compound & symmetry & system & observed & method & remark & result \\
\hline
Mo$_{3}$S$_{4}$Se$_{2}$ & - & two-dimensional (2D) nanosheet, isotropic in-plane strain of -0.5% & - & Stillinger-Weber (force field) & without LO-TO splitting & highest-frequency Γ mode without LO–TO splitting 496 cm-1 \\
NaMgP & P63mc & +2.25% biaxial strain in the (0001) plane & - & DFT-LDA & - & out-of-plane strain normal to (0001) -0.806 % \\
Pb2OTe & P-4m2 & - & - & rev-vdW-DF2 & - & cell volume per atom 26.3 Å³/atom \\
HfTi$_{3}$C$_{2}$N$_{2}$ & No. 25 & +1.5% [010] uniaxial strain & - & DFT (PBEsol) & - & theoretical electronic band gap 0.00 eV \\
cubic ZnSe & - & (001)-plane biaxial strain: -1% & unstrained ZnSe (zincblende, F-43m): band gap = 2.67 eV & RPBE & - & theoretical electronic band gap 1.24 eV \\
InGaSb$_{2}$ & No. 156 & - & - & CHGNet 0.3.0 (machine-learned potential) & - & cell volume per atom 33.2 Å³/atom \\
ScRuAl2O6 & R3 & - & - & PET-OMat-S (machine-learned potential) & - & bulk modulus 194 GPa \\
AgAuSn & No. 139 & -1.5% [110] uniaxial strain & - & DFT (PBEsol) & - & cell volume per atom 19.7 Å³/atom \\